Computed values

Task: estimate the r²SCAN result for Ca2PtSi3 in Fmmm, #69.
Answer: shear modulus 50.7 GPa, Young's modulus 126 GPa, Poisson ratio 0.24, density 4.79 g/cm³, hydrostatic bulk modulus 73.6 GPa and universal anisotropy index 0.82

Q: What does r²SCAN give for YPdAg in Cmcm?
A: The shear modulus is 28.0 GPa, the Young's modulus is 76.5 GPa, the Poisson ratio is 0.37, the density is 8.22 g/cm³, the hydrostatic bulk modulus is 95.1 GPa and the universal anisotropy index is 0.91.

Task: estimate the r²SCAN result for CrNiAl12 in Amm2, #38.
Answer: shear modulus 54.3 GPa, Young's modulus 139 GPa, Poisson ratio 0.28, density 3.41 g/cm³, hydrostatic bulk modulus 104 GPa and universal anisotropy index 0.52

Q: What does r²SCAN give for Mg3PdCu2 in P-3m1, #164?
A: The shear modulus is 36.6 GPa, the Young's modulus is 96.1 GPa, the Poisson ratio is 0.31, the density is 5.51 g/cm³, the hydrostatic bulk modulus is 85.1 GPa and the universal anisotropy index is 3.1.